{"formula": "BiP3O9", "sg": "C2221", "xc": "r2SCAN meta-GGA", "pressure coefficient of the band gap dE_g/dP [meV/GPa]": 97.5, "calculated band gap volume deformation potential [eV]": -6.65, "calculated dE_g^dir/d ln V [eV]": -7.59, "bulk modulus B [GPa]": 68.2}
{"formula": "lanthanum zirconium palladium antimonide LaZrPd2Sb2", "sg": "P-3m1", "xc": "r2SCAN meta-GGA", "volume per atom [Å3/atom]": 23}
{"formula": "calcium aluminum nitride Ca3AlN", "sg": "Pm-3m", "xc": "r2SCAN meta-GGA", "ε2^inter(3 eV)": 3.5, "ε2^inter(5 eV)": 3.8}
{"formula": "palladium tantalum sulfide PdTa3S6", "sg": "P63/mcm", "xc": "r2SCAN meta-GGA", "magnetic polarization J [T]": 0.053, "spin polarization at EF [%]": 7}